Within r2SCAN with spin–orbit coupling, SrCrIn5 (space group No. 123) is found to have a magnetocrystalline anisotropy K of 0.38 MJ/m³, a MCA energy of 0.43 meV per magnetic atom, a magnetic anisotropy field H_K of 4.1 T, a magnetic hardness parameter √(K/(μ₀M_s²)) of 2.94, a theoretical limit of the magnetic energy product (BH)_max of 11 kJ/m³ and a spin-only saturation magnetization μ₀M_s of 0.24 T.
Within r²SCAN, MgPd3Au3 (space group No. 176) is found to have an optical absorption per unit volume of a small spherical particle in water between 400 and 700 nm of 22 μm²/μm³ and an optical absorption per unit volume of a small spherical particle in water between 700 and 1350 nm of 5.1 μm²/μm³.
YPt2Cu (space group No. 123) was studied in r²SCAN, where its resistivity–mean free path product along the worst axis equals 30.0 ×10⁻¹⁶ Ω m².
Cs2SiB4S9 (space group No. 5) was studied in r2SCAN+rVV10 shifted to the HSE06 gap, where its refractive index at 589 nm nearly parallel to a* equals 2.05, its real part of the refractive index for E ∥ b at 589 nm equals 2.09 and its n at 589 nm along the indicatrix axis 8° from the crystallographic c axis equals 2.17.